Simulation summary

W₂AlB₂ (space group P4/mbm, tetragonal); DFT (r2SCAN) (remark: −1.42 eV on another face); adsorption energy of NH3 by r2SCAN -1.17 eV
(112̄0)-oriented ferroelectric LiTaO₃ surface; DFT (r2SCAN); adsorption energy of NH3 by r2SCAN -1.49 eV
(001)-oriented Sb(SeO₄)F₃ surface (space group P2₁2₁2₁, orthorhombic); DFT (r2SCAN); adsorption energy of NH3 by r2SCAN -1.70 eV
Cu2HgSnTe4 (space group I-42m), (102) surface; DFT (r2SCAN); adsorption energy of NH3 by r2SCAN -1.05 eV